1. MnMg2SbO6 (space group P2_1/m, #11): r2SCAN+U distance between the nearest manganese and oxygen atoms 1.92 Å, distance between the nearest antimony and oxygen atoms 1.94 Å, distance between the nearest magnesium and oxygen atoms 2.00 Å
2. Sr6P3S (space group P2_1/c, #14): r2SCAN+rVV10 net magnetic moment μ 0.10 Bohr magnetons per atom